| compound | symmetry | case | method | result |
|---|---|---|---|---|
| Al2CO | No. 166 | +2.25% equibiaxial strain in (10-10), other strain components zero | PBE0 | calculated minimum direct band gap 2.176 eV |
| Cr2InGaO8 | No. 44 | keeping the Mo2InGaO8 lattice | SevenNet-l3i5 (machine-learned potential) | min. optical phonon freq. at Γ (imag. as negative) -178.3 cm⁻¹ |